Computed values

Formula & System & Method & Remark & Result \\
\hline
surface step Al(CH$_3$)$_3$I* + ZrI$_3$* → Al(CH$_3$)$_2$I* + Zr(CH$_3$)I$_3$* at the Al-terminated (110) facet of D0_23-type ZrAl$_3$ & - & rev-vdW-DF2 & this method puts whole depositions too far uphill; an adsorbate has partly split & reaction energy (each species adsorbed separately) -0.75 eV \\
Ni on the Si site at the (114)[1$\bar{1}$0] symmetric tilt grain boundary in C11b WSi$_2$ & Si substitutional site, 2.6 Å off the boundary plane, 1 solute/0.82 nm² & DFT (r2SCAN) & not checked against measurements & segregation energy from a substitutional site in bulk WSi2 (negative if bound) -0.76 eV \\